DFT results

Within G0W0 from r2SCAN, with spin-orbit coupling where it matters, at 300 K, InSbS3 in Pnma, orthorhombic is found to have a conduction-band density of states mass from G₀W₀ of 0.65 mₑ. Within G0W0 from r2SCAN, with spin-orbit coupling where it matters, at 300 K, Au2CdGeS4 in Pna21, orthorhombic is found to have a conduction-band density of states mass from G₀W₀ of 0.75 mₑ.